trigonal Au2SbTe2 (P-3m1); r2SCAN+rVV10; CIELAB lightness L*: 87; a* value: -1; colour coordinate b*: 6; CIELAB chroma C*: 6
monoclinic La6Sb2TeSe3 (C2/m); r2SCAN+rVV10; cell volume per atom: 31 Å^3/atom
rhombohedral Rh3Ir3Pt (R-3); r2SCAN; ρλ along the worst axis: 6.17 ×10⁻¹⁶ Ω m²
tetragonal Tl2UOF5 (I4mm); r2SCAN+rVV10; effective hole mass parallel to the ab plane: 28 m0
Sc2NiAu3 (P4mm); r2SCAN; CIELAB lightness L*: 74; a* value: -5; colour coordinate b*: -2; CIELAB chroma C*: 5
monoclinic Mg8RhAu2 (C2/m); r2SCAN; distance between the nearest magnesium and rhodium atoms: 2.66 Å; distance between the nearest magnesium and gold atoms: 2.74 Å
monoclinic YCd4O(BO3)3 (Cm); HSE06; calculated minimum direct band gap: 3.90 eV; calculated band gap including spin-orbit coupling: 3.75 eV
tetragonal chromium(II) hydride (CrH2) (I4/mmm); r2SCAN; plasma frequency ωp: 2.57 eV; r.m.s. Fermi speed: 3.01 ×10⁵ m/s; ρ·λ: 24.5 ×10⁻¹⁶ Ω m²; lowest free-carrier plasma energy: 2.47 eV; ωp,max: 2.78 eV; ρλ product along the best axis: 18.7 ×10⁻¹⁶ Ω m²
monoclinic CaMn6AlGe5 (Cm); r2SCAN; n(Ge 4p) per atom summed over filled states: 3.2; mean energy of the filled germanium 4p states measured from the Fermi level: -3.33 eV
hexagonal Re6RhPt (P-6m2); r2SCAN; real part ε1 of the complex permittivity for 633 nm light: 9.1; imaginary relative permittivity (2nk) at 633 nm: 27
lautarite calcium iodate; r2SCAN; energy separation between the two highest valence bands: 0.00 eV
hexagonal La4N2BrCl (P-6m2); r2SCAN; CIELAB lightness L*: 76; a* value: -1; colour coordinate b*: 62; CIELAB chroma C*: 62